Calculations on HgSbAs (R3m, no. 160) with r2SCAN meta-GGA yield a density of states within about 0.4 eV of the Fermi energy of 0.293 states/eV per atom.